crystal  system  method  strongest attractive force pulling the sulfur atom back towards the surface [eV/Å]  outward normal displacement of S at peak force [Å]  off-normal flight angle at the point of S escape [deg]  lateral translational energy of S upon detachment from the surface [eV]  total kinetic energy of the slab atoms at the moment the S comes clear [eV]  maximum substrate atom displacement at the moment of S escape [Å]
bare zinc-blende ZnS(110)  recoil ejection of S from the surface, kick along the outward normal to the S atom, which has 3 S-Zn bonds to the surface and lies 0.01 Å below the highest atom, 1.22 nm² cell at 0 K, one trajectory after a recoil of 7.819 eV  r2SCAN molecular dynamics  3.76  1.34  43  0.31  0.43  0.77